Simulation summary

Within r2SCAN meta-GGA, C trapped at a vacancy of N in Ta₄N₃ in I4/mmm (energetically preferred N site, 6 Ta in the coordination shell of C) is found to have a shortest C-Ta interatomic distance of 2.15 angstrom and an off-center displacement of C from the vacancy at the nearest ideal N site of 0.00 angstrom.